Calculated properties

Q: What does scalar-relativistic MP2 give for an isolated neutral Ru–Ba atom pair (lowest-energy electronic solution found, head-on encounter, energy as E$_{CM}$) (remark: not checked against measurements; far from CCSD(T), as second order isn't enough)?
A: The r$_{min}$ at 1 eV is 1.764 Å, the r$_{min}$ at 3 eV is 1.716 Å and the r$_{min}$ at 10 eV is 1.606 Å.

Task: estimate the PBE0-D3(BJ)//ωB97X-D3(BJ) result for the gas-phase ion-pair formation e⁻ + MoSCl2 → MoCl2⁺ + S⁻ + e⁻ (remark: not checked against measurements).
Answer: 0 K thermochemical limit for the reaction 11.08 eV

Task: estimate the HSE06 result for a substitutional Fe impurity at the In site (Fe$_{\mathrm{In}}$) in bixbyite indium(III) oxide (Ia$\bar{3}$) (at the In site with 6 O neighbors (average distance 2.18 Å), spin moment 3 μB in the +2 charge state and 4 μB in the +1 charge state, with the +1 charge state in a metastable structure) (remark: a lower electronic state was found; the carrier changes its orbital on the way; such barriers missed their lab check, and real ones can be far lower).
Answer: electron capture barrier from Marcus theory (initial charge state +2) 0.43 eV

Q: What does r²SCAN+rVV10//rev-vdW-DF2 give for SiH* on Ir(211) (lateral cell area: 1.09 nm²) (remark: at best metastable in rev-vdW-DF2; a forced packing, past saturation)?
A: The average formation energy per adsorbed species at 16.4 per square nanometre, relative to SiH$_4$ and H$_2$ in the gas phase is -1.27 eV.

Task: estimate the rev-vdW-DF2 result for an adlayer of RuCp on Ru(10-15) (1.69 nm² cell) (remark: not checked against measurements).
Answer: mean formation energy per adsorbate at 0.6 per nm², against Ru(s), CH$_4$(g) and H$_2$(g) 3.85 eV, mean formation energy per adsorbate at 1.2 per nm², against Ru(s), CH$_4$(g) and H$_2$(g) 3.91 eV, mean formation energy per adsorbate at 1.8 per nm², against Ru(s), CH$_4$(g) and H$_2$(g) 4.00 eV, mean formation energy per adsorbate at 2.4 per nm², against Ru(s), CH$_4$(g) and H$_2$(g) 4.07 eV, mean formation energy per adsorbate at 3.0 per nm², against Ru(s), CH$_4$(g) and H$_2$(g) 4.34 eV and mean formation energy per adsorbate at 3.5 per nm², against Ru(s), CH$_4$(g) and H$_2$(g) 4.52 eV

Task: estimate the r²SCAN+rVV10//rev-vdW-DF2 result for Mo(cyclo[CCHCHCHCH])Cp adsorbed on Si-terminated hexagonal MoSi2(10-11) (remark: the same calculation in rev-vdW-DF2 missed its lab check).
Answer: formation energy relative to Mo(s), CH$_4$(g) and H$_2$(g) 11.02 eV

Task: estimate the DD-PBE0 on HSE06 geometries result for Au on Si's site next to C on Si's site in diamond cubic Si (Fd-3m) (charge -1, spin 1, about C3v symmetry).
Answer: N↑ − N↓ summed over all Au atoms 0.36 electrons, N↑ − N↓ summed over all C atoms 0.03 electrons and N↑ − N↓ summed over all Si atoms 1.61 electrons

Q: What does r²SCAN+rVV10 give for zirconium-alloyed rutile TiO$_2$ containing 1 Zr in place of Ti per 8 formula units (monoclinic Cm structure, (110) film constrained to the MoO$_2$ lattice, directions refer to the ideal rutile cell, taking a ≤ b) (remark: not checked against measurements; for one orientation of the dopants)?
A: The length of lattice vector a is 4.781 Å, the unit-cell dimension b is 4.781 Å, the unit cell parameter c is 2.781 Å, the V$_f$.u. is 31.75 Å^3 and the max(abs(α − 90°), abs(β − 90°), abs(γ − 90°)) is 2.3 °.

Q: What does transition-state theory on rev-vdW-DF2//r²SCAN+rVV10 give for the reaction BuSH → SBu* + H* (by S-H scission; BuSH = butanethiol) on amorphous TiO$_2$ with 4.1×10¹⁴ OH/cm² (lateral cell area 1.46 nm², under 10 Pa of gas) (remark: this method missed its lab check on sticking probabilities; one patch of a glass that a learned potential made; the product can fall back, so it assumes a further step that takes 1 s; the product is barely a minimum; with estimated vibrations)?
A: The common logarithm of the net per-site reaction rate in s⁻¹ at 150 °C, competition from other reactions ignored is -7.7, the common logarithm of the net per-site reaction rate in s⁻¹ at 250 °C, competition from other reactions ignored is -9.0, the common logarithm of the net per-site reaction rate in s⁻¹ at 350 °C, competition from other reactions ignored is -9.9 and the common logarithm of the net per-site reaction rate in s⁻¹ at 450 °C, competition from other reactions ignored is -10.6.

Q: What does ωB97M-V//r²SCAN+rVV10 give for the reaction O-H* + ZrCl4 → O-ZrCl3* + HCl (first ligand exchange) on Ge(100)-(2×1) with one OH and one H per dimer, all OH on the same side of the dimer row (lateral cell area of 1.28 nm²) (remark: not checked against measurements)?
A: The E$_{ads}$ of the unreacted molecule (negative = bound) is -1.84 eV, the E$_{rxn}$ (separated products vs. separated reactants) is -0.89 eV, the E(adsorbed products) − E(separated reactants), before desorption is -0.97 eV and the E$_{des}$ (product) is 0.09 eV.

Q: What does HSE06 on r²SCAN geometries give for an O atom (bonded to 1 Ga and 3 Zn; 3.94 Å from the defect) at interstitial H (charge +1; as a hydroxyl; nearest metals Ga at 2.3 Å, Zn at 2.5 Å, Zn at 2.6 Å, Ga at 2.6 Å and Zn at 2.8 Å) in a-InGaZnO$_4$ model prepared by cooling at 270 K/ps (remark: such values missed their lab check; a learned potential made the glass; includes a lasting rearrangement of the glass)?
A: The ¹⁷O C_Q is -3.06 MHz.

Task: estimate the B3LYP-D4/C-PCM with no outer waters result for aqueous [MoF7]⁻ (capped octahedral, singlet).
Answer: zero-point energy 41.9 kJ/mol, harmonic vibrational wavenumber of the in-phase Mo–ligand stretch 661 cm^-1 and CN of Mo 7

Task: estimate the HSE06 on r²SCAN+rVV10 geometries result for rock salt GaN with Ti on 18.8% of the cation sites and compensating vacancies on 6.25% of the cation sites (stress-free, one quasi-random Ga36Ti9N48 cell) (remark: this method missed its lab check).
Answer: calculated electronic band gap (counting any defect levels) 2.4 eV

Task: estimate the transition-state theory on r²SCAN+rVV10 result for the reaction Ru(EtCp)2 → C14H17Ru* + H* (by C-H scission; Ru(EtCp)2 = bis(ethylcyclopentadienyl)ruthenium) at a full inhibitor layer of butylphosphonic acid (bound by BuPO3H2 → PC4H10O3* + ½ H2; 5.4 per nm²) on clean Cu(111) (lateral cell area 1.48 nm², under 10 Pa of gas) (remark: not checked against measurements; a surface atom is drawn up, over an unknown barrier; from a constrained structure, not a true saddle; the final products' energy is unknown; with estimated vibrations).
Answer: common logarithm of the net per-site reaction rate in s⁻¹ at 150 °C, competition from other reactions ignored -38.6, common logarithm of the net per-site reaction rate in s⁻¹ at 250 °C, competition from other reactions ignored -31.4 and common logarithm of the net per-site reaction rate in s⁻¹ at 350 °C, competition from other reactions ignored -26.4

Q: What does r²SCAN+rVV10 give for benzene adsorbed on dried amorphous SiO2, with strained, exposed Si and 1.4 free OH per nm² (adsorbed as the whole molecule, 0.69 per square nanometre) (remark: one small patch, and a learned potential made the glass; the surface is metastable, as it has a lower form)?
A: The distortion energy of the surface on adsorption is 0.07 eV, the deformation energy of the adsorbate is 0.00 eV, the interaction energy (E$_{int}$) of the distorted fragments, adsorbate and surface is -0.75 eV and the nonlocal dispersion contribution to the adsorption energy is -0.37 eV.

Task: estimate the transition-state theory on ωB97M-V//r²SCAN+rVV10 result for the reaction O-H* + Mo(NMe2)4 → O-Mo(NMe2)3* + HNMe2 (Mo(NMe2)4 = tetrakis(dimethylamido)molybdenum) on amorphous Al$_2$O$_3$ with 7.2×10¹⁴ OH/cm² (lateral cell area 1.11 nm², under 10 Pa of gas) (remark: not checked against measurements; a lower, reacted state exists; a structure isn't fully relaxed; one patch of a glass that a learned potential made; the slab has a lower form).
Answer: log10 of the desorption rate constant of the gaseous product in s⁻¹ at 250 °C 12.3

Task: estimate the B3LYP-D4/C-PCM with 12 explicit outer waters result for aqueous [Ru(NH3)(OH)(H2O)4]⁺ (octahedral, singlet).
Answer: mean coordination bond length ⟨Ru–NH3⟩ 2.104 Å, mean Ru–O(hydroxido) bond length 2.127 Å, mean Ru–O(water) bond distance 2.181 Å, count of donated hydrogen bonds to outer-sphere water 9 and H-bond count with outer waters (solute as acceptor) 5

Q: What does r²SCAN give for a free-standing 0.32 nm thick (11-20) film of Pd2Si (P-62m) (5 atomic layers, unlike faces with the top one Pd-terminated and cut 0.44 Å above the next Pd layer, 300 K, current along [0001], by projection on atomic spheres)?
A: The fraction of the ballistic conductance carried by layer 1 from the top (Pd) is 10.8 %, the fraction of the ballistic conductance carried by layer 2 from the top (Pd) is 28.3 %, the fraction of the ballistic conductance carried by layer 3 from the top (Pd) is 21.9 %, the fraction of the ballistic conductance carried by layer 4 from the top (Si) is 18.1 % and the fraction of the ballistic conductance carried by layer 5 from the top (Pd) is 20.8 %.

Task: estimate the r²SCAN-D4/SMD//B3LYP-D4 result for the aqueous cleavage of the Zn-O bond of Zn(OH)(H2O)2-OIn(OH)2(H2O) (a cluster model of an oxide of In, Ga, Zn or Sn, such as IGZO or ITO) by oxalic acid (plus 3 explicit H2O, etchant conc. 1 M, route beginning with attachment of the incoming group to the metal) (remark: this method missed its lab check; the vibrations don't confirm a saddle; includes the metal's uptake of water; the metal may hold too few waters; forms with a further bridge, which can be much lower, were left out).
Answer: G(TS2) − ΣG(isolated reactants) for the Zn–O bond-forming step at 25 °C -72.7 kJ/mol

Q: What does harmonic transition-state theory on optB88-vdW//rev-vdW-DF2 give for SiCl(CH$_3$)$_3$* → SiCl(CH$_3$)$_2$* + CH$_3$* on Mo(110) (remark: the same calculation in rev-vdW-DF2 missed its lab check on barriers; the path may rise further; only an estimate, as no saddle converged; a reactant or product has no intact minimum; further bonds break past the saddle)?
A: The 200 °C forward rate constant, log10(k/s⁻¹) is 6.8, the 300 °C forward rate constant, log10(k/s⁻¹) is 7.6, the 400 °C forward rate constant, log10(k/s⁻¹) is 8.2 and the common logarithm of the reaction probability per molecule striking the surface from the gas at 300 °C is -1.9.

Task: estimate the HSE06 result for O interstitial near the amorphous HfO$_2$/amorphous InGaZn$_4$O$_7$ interface (a-HfO$_2$ side, 1.9 Å from interface 1, nearest neighbors 2 Hf and 1 O (q = +2), 4 Hf (q = -2)) (remark: one site in one model; this method missed its lab check).
Answer: one third of the trace of the 17O hyperfine tensor A, atom with the most spin, charge state -1 -46.5 MHz

Task: estimate the PBE0-D3(BJ)/SMD//B3LYP-D4 result for the aqueous SiF$_3$-OSiF$_3$ + HF$_2$⁻ reaction (Si–O cleavage, SiO$_2$ cluster model) (microsolvated by 3 extra waters, 1 mol/L etchant, associative route) (remark: this method missed its lab check).
Answer: Gibbs energy of the fourth transition state relative to the separated reactants (Si-F forms and H transfer, 25 °C) -20.2 kJ/mol, ΔG$_{IM4}$ relative to the sum of the isolated reactants (adduct, T = 25 °C) -47.8 kJ/mol, Gibbs energy of the fifth transition state relative to the separated reactants (Si-O breaks and H transfer, 25 °C) -36.4 kJ/mol and ΔG of the product complex vs. separated reactants (25 °C) -55.0 kJ/mol

Task: estimate the r²SCAN+rVV10 result for butanal adsorbed on β-Si3N4(0001) with 6.0 NH2 and 6.0 NH per nm² (coverage 0.67 per nm², reacted: C4H10NO (with NH2 from the surface, on Si)) (remark: not checked against measurements; other products may be lower).
Answer: reaction energy for chemisorption from the gas, with reaction at the surface (negative = exothermic) -1.12 eV

Task: estimate the HSE06-D3//r²SCAN+rVV10 result for AlMe3 adsorbed on a free monolayer of h-BN (adsorbed as the whole molecule, 0.74 per square nanometre) (remark: not checked against measurements; counts from the monomer, though the vapour can be largely dimers).
Answer: E$_{slab}$+ads − E$_{slab}$ − E$_{ads}$,free -0.59 eV